{"formula": "clean NiSi(010) (Pnma setting, b the shortest axis)", "case": "surface Ni atom (bonded to 4 Si, and to Cl of the adsorbate; 0.2 Å above the adsorbate-free surface's top heavy atom; one of 2 alike) beside intact adsorbed GeCl4, θ = 0.89 nm⁻²", "xc": "RPBE ΔSCF on r2SCAN+rVV10 geometries", "remark": "its lab check passed, but had no case like this; the thin slab distorts; the surface is metastable, as it has a lower form; partly dissociated, with a bond stretched by over 18%; its calibration, in a metal, may not carry over; at best metastable, as a reacted form is lower", "EB(Ni 2p3/2) (EF = 0, calibrated to one experimental line) [eV]": 852.85}
{"formula": "hydroxylated monoclinic HfO2 (-111) facet with 2.3 terminal OH and 2.3 μ-OH groups per nm²", "case": "Ni atom (in C3NiO3; bonded to 3 C, and to O of the surface) of the adsorbed product of the step Ni(CO)4 → Ni(CO)3* + CO, θ = 0.76 nm⁻²", "xc": "PBEsol ΔSCF on r2SCAN+rVV10 geometries", "remark": "its lab check passed, but had no case like this; its calibration, in a metal, may not carry over; the product may have lower forms; less sure for a transition metal in a compound", "Ni 2p3/2 binding energy (referenced to the vacuum level of the adsorbate-free surface, calibrated to one measured line) [eV]": 859.76}